DFT results

Formula  Space group  Theory  Remark  Result
rhombohedral Ag3SF  R3, no. 146  DFT-r2SCAN  has imaginary modes  maximum imaginary frequency in the phonon spectrum (given as negative) -13 cm^-1; upper limit of the phonon spectrum 307 cm^-1; highest LO phonon frequency at Γ 303 cm^-1
rhombohedral AuInO2  R-3m, no. 166  DFT-r2SCAN  without LO-TO splitting  highest Γ-point phonon frequency 641 cm^-1